First-principles data

gaseous AlH2(OSiMe3) (name: dihydrido(trimethylsiloxo)aluminium) was studied in r2SCAN-D4//ωB97X-D3(BJ) (remark: not checked against measurements), where its IE_v equals 9.30 eV, its adiabatic ionization potential equals 8.85 eV, its adiabatic electron affinity (EA_a) equals 0.40 eV and its anion vertical detachment energy equals 1.31 eV.
gaseous SnH3Cl (name: chlorotrihydridotin) was studied in PBE0-D3(BJ)//ωB97X-D3(BJ) (remark: not checked against measurements), where its IE_v equals 10.85 eV, its adiabatic ionization potential equals 10.49 eV, its adiabatic electron affinity (EA_a) equals 0.61 eV and its anion vertical detachment energy equals 2.18 eV.
Within CCSD(T)//ωB97X-D3(BJ), gaseous HO2 (name: hydroperoxyl radical) (remark: not checked against measurements) is found to have an IE_v of 11.50 eV, a vertical electron affinity of 0.45 eV and an anion vertical detachment energy of 1.33 eV.
gaseous BH2(NCO) (name: (isocyanato)borane) was studied in CCSD(T)//ωB97X-D3(BJ) (remark: not checked against measurements), where its IE_v equals 11.13 eV, its adiabatic ionization potential equals 10.78 eV, its adiabatic electron affinity (EA_a) equals 0.24 eV and its anion vertical detachment energy equals 0.32 eV.